Computed values

According to r2SCAN, the interface between two L1_2-Al3Sc(111) slabs with 11.5 interfacial C atoms per nm² (from bottom to top, no twist between close-packed directions, aligned leads) (remark: an idealized interface) has a minimum C-Al distance of 1.94 angstrom and a minimum C-Sc distance of 2.20 angstrom.